Calculated properties

tetragonal AlMn5 in P4/mmm by PBEsol -> C13 189.9 GPa, C33 285.9 GPa, C44 158.3 GPa, maximum local spin moment 1.664 μB, ν (Hill average) 0.303, isotropic aggregate V_P 6.807 km/s
tetragonal ordered Ba0.25Sr0.75S in P4/mmm by LDA -> C13 18.68 GPa, C33 131.1 GPa, C44 23.69 GPa, ν (Hill average) 0.250, isotropic aggregate V_P 5.007 km/s, speed of sound (shear waves, polycrystal) 2.891 km/s
tetragonal InLu2La in P4/mmm by r2SCAN -> C13 34.99 GPa, C33 60.56 GPa, C44 47.82 GPa, ν (Hill average) 0.225, isotropic aggregate V_P 3.091 km/s, speed of sound (shear waves, polycrystal) 1.840 km/s
tetragonal CuCdY in I4mm by PBEsol -> C13 68.75 GPa, C33 98.11 GPa, C44 36.62 GPa, ħω_p (directional average) 4.860 eV, unscreened plasma energy in the basal plane 4.938 eV, c-axis Drude plasma frequency 4.699 eV
rhombohedral Bi2Au3Rb2Cs in R-3m by PBEsol -> C13 13.14 GPa, C33 37.44 GPa, C44 10.76 GPa, ν (Hill average) 0.291, isotropic aggregate V_P 1.944 km/s, speed of sound (shear waves, polycrystal) 1.055 km/s
trigonal Zr2HfS3Se3 in P3m1 by HSE06+D3(BJ) -> C13 12.29 GPa, C33 58.18 GPa, C44 17.55 GPa, ν (Hill average) 0.209
GdAgGa2Al in I-4m2 by PBEsol -> C13 59.61 GPa, C33 177.9 GPa, C44 62.86 GPa, maximum local spin moment 6.985 μB, ν (Hill average) 0.245, isotropic aggregate V_P 4.619 km/s
Mg2CoAg in P4/mmm by r2SCAN (remark: doubtful: a missing or small moment may come from starting with too little spin, or none) -> C13 71.47 GPa, C33 100.4 GPa, C44 65.90 GPa
hexagonal LuHBr2 in P63/mmc by vdW-DF-C09 -> C13 9.66 GPa, C33 39.23 GPa, C44 9.43 GPa, ν (Hill average) 0.241
trigonal Li2CaSrP2 in P-3m1 by PBEsol -> C13 28.22 GPa, C33 69.55 GPa, C44 42.96 GPa, ν (Hill average) 0.183, isotropic aggregate V_P 6.069 km/s, speed of sound (shear waves, polycrystal) 3.779 km/s
SrMg2P2 in I4/mmm by PBEsol -> C13 23.41 GPa, C33 81.75 GPa, C44 1.86 GPa, ν (Hill average) 0.364
rhombohedral BiBa2I in R-3m by SG4 -> C13 14.90 GPa, C33 23.82 GPa, C44 15.43 GPa, ν (Hill average) 0.262, isotropic aggregate V_P 2.523 km/s, speed of sound (shear waves, polycrystal) 1.434 km/s
tetragonal Hg2PbMgS4 in I-42m by HISS -> C13 49.71 GPa, C33 60.28 GPa, C44 5.73 GPa, ν (Hill average) 0.440, isotropic aggregate V_P 3.327 km/s, speed of sound (shear waves, polycrystal) 1.093 km/s
trigonal Sr2SH2 in P-3m1 by PBEsol -> C13 28.93 GPa, C33 82.03 GPa, C44 32.03 GPa, ν (Hill average) 0.236, isotropic aggregate V_P 4.934 km/s, speed of sound (shear waves, polycrystal) 2.901 km/s
tetragonal Ca2SeH2 in I4/mmm by PBEsol -> C13 24.53 GPa, C33 89.58 GPa, C44 21.53 GPa, ν (Hill average) 0.260, isotropic aggregate V_P 5.285 km/s, speed of sound (shear waves, polycrystal) 3.012 km/s
Mg2Zn4Se3Te3 in P3m1 by PBEsol -> C13 31.37 GPa, C33 91.24 GPa, C44 15.34 GPa, ν (Hill average) 0.327, isotropic aggregate V_P 3.960 km/s, speed of sound (shear waves, polycrystal) 2.009 km/s
tetragonal GaZrSc in I4mm by HSE06 -> C13 78.90 GPa, C33 115.4 GPa, C44 94.03 GPa, ν (Hill average) 0.282, isotropic aggregate V_P 5.254 km/s, speed of sound (shear waves, polycrystal) 2.894 km/s
rhombohedral TlHgAs3O6 in R3 by HSE03 -> C13 15.75 GPa, C33 74.67 GPa, C44 9.51 GPa, ν (Hill average) 0.329, isotropic aggregate V_P 2.820 km/s, speed of sound (shear waves, polycrystal) 1.424 km/s
trigonal AuBa2 in P-3m1 by HSE06 -> C13 5.46 GPa, C33 16.63 GPa, C44 3.69 GPa, ν (Hill average) 0.291, isotropic aggregate V_P 1.933 km/s, speed of sound (shear waves, polycrystal) 1.050 km/s
tetragonal Ir2RhSc in P4/mmm by PBEsol -> C13 199.3 GPa, C33 346.3 GPa, C44 168.0 GPa, ν (Hill average) 0.291, isotropic aggregate V_P 5.253 km/s, speed of sound (shear waves, polycrystal) 2.850 km/s
trigonal IrKS2 in P-3m1 by PBEsol -> C13 39.03 GPa, C33 111.4 GPa, C44 31.01 GPa, ν (Hill average) 0.273, isotropic aggregate V_P 4.646 km/s, speed of sound (shear waves, polycrystal) 2.597 km/s
tetragonal RuVNb in I4mm by PBEsol -> C13 167.3 GPa, C33 383.4 GPa, C44 84.98 GPa, ν (Hill average) 0.340, isotropic aggregate V_P 6.192 km/s, speed of sound (shear waves, polycrystal) 3.046 km/s
tetragonal BiNbHf2 in P4/mmm by AM05 -> C13 82.86 GPa, C33 192.9 GPa, C44 65.77 GPa, ν (Hill average) 0.288, isotropic aggregate V_P 4.011 km/s, speed of sound (shear waves, polycrystal) 2.188 km/s
rhombohedral ordered ZnSe0.75Te0.25 in R3m by PBEsol -> C13 35.65 GPa, C33 110.9 GPa, C44 23.64 GPa, ν (Hill average) 0.303, isotropic aggregate V_P 4.198 km/s, speed of sound (shear waves, polycrystal) 2.232 km/s
tetragonal AgSr2LiO4 in P4/mmm by AM05 -> C13 29.88 GPa, C33 166.7 GPa, C44 41.27 GPa, ν (Hill average) 0.257, isotropic aggregate V_P 5.572 km/s, speed of sound (shear waves, polycrystal) 3.186 km/s
HfTiZnGa in I-4m2 by HSE06 -> C13 92.55 GPa, C33 156.8 GPa, C44 92.20 GPa, ν (Hill average) 0.315, isotropic aggregate V_P 4.529 km/s, speed of sound (shear waves, polycrystal) 2.352 km/s
tetragonal ZnRu3 in I4/mmm by PBEsol -> C13 206.7 GPa, C33 394.1 GPa, C44 135.0 GPa, ħω_p (directional average) 6.004 eV, unscreened plasma energy in the basal plane 6.858 eV, ⟨ρλ⟩ (orientational average) 6.430 10⁻¹⁶ Ω m²
rhombohedral Ga2In2S3Se in R3m by HSE06+D3(BJ) -> C13 14.62 GPa, C33 49.03 GPa, C44 12.87 GPa, ν (Hill average) 0.259
scheelite-type yttrium orthoarsenate in I41/a by PBEsol -> C13 98.50 GPa, C33 225.1 GPa, C44 67.46 GPa, ν (Hill average) 0.298, isotropic aggregate V_P 6.830 km/s, speed of sound (shear waves, polycrystal) 3.665 km/s
tetragonal Ga2YLa in P4/mmm by HISS -> C13 46.60 GPa, C33 100.1 GPa, C44 54.08 GPa, ν (Hill average) 0.250, isotropic aggregate V_P 4.291 km/s, speed of sound (shear waves, polycrystal) 2.477 km/s
tetragonal Zn2NiRh in P4/mmm by PBEsol -> C13 163.8 GPa, C33 236.4 GPa, C44 125.5 GPa, ν (Hill average) 0.316, isotropic aggregate V_P 5.456 km/s, speed of sound (shear waves, polycrystal) 2.830 km/s
rhombohedral CaB2ZrO6 in R-3c by PBEsol -> C13 76.43 GPa, C33 149.1 GPa, C44 27.64 GPa, ν (Hill average) 0.331, isotropic aggregate V_P 6.990 km/s, speed of sound (shear waves, polycrystal) 3.516 km/s